formula	symmetry	theory	remark	mixing energy relative to HfW₂Sn and HfTa₂Sn in the P21/m structure [meV/atom]
HfTaWSn	Pm	mBEEF	doubtful: it includes the strain energy of another functional's geometry	-36.90